r2SCAN with HSE06 band edges run on LaSbO₄ in P2₁/c, tungsten-for-antimony substitution (W_Sb) (remark: further charges may be stable) finished: PL FWHM (300 K, hole capture, initial charge -1) = 0.80 eV
r2SCAN with HSE06 band edges run on InNbO₄ in C2/m, oxygen-site vacancy (V_O), site 4i at 0.13 0 0.99 finished: PL FWHM (300 K, hole capture, initial charge 0) = 0.67 eV
hybrid DFT (HSE06) run on 3C-SiC, barium-for-silicon substitution (Ba_Si) finished: PL FWHM (300 K, hole capture, initial charge 0) = 0.45 eV
r2SCAN with HSE06 band edges run on Rb2TbYO4 in P-3m1, V on Y's site finished: PL FWHM (300 K, hole capture, initial charge 0) = 0.62 eV
hybrid DFT (HSE06) run on CuAu-type CuInS₂, vanadium-for-copper substitution (remark: further charges may be stable) finished: emission bandwidth at 300 K for electron capture by a center of charge +2 = 0.34 eV
r2SCAN with HSE06 band edges run on BaSbO(BO3) in Pnma, Ba on Sb's site finished: emission bandwidth at 300 K for electron capture by a center of charge 0 = 0.62 eV
r2SCAN with HSE06 band edges run on LaNbO4 in I41/a, interstitial Nb (remark: further charges may be stable) finished: emission bandwidth at 300 K for electron capture by a center of charge +5 = 0.58 eV
r2SCAN with HSE06 band edges run on B-Ta₂O₅ in C2/c, palladium-for-tantalum substitution (Pd_Ta) finished: PL FWHM (300 K, hole capture, initial charge -2) = 0.65 eV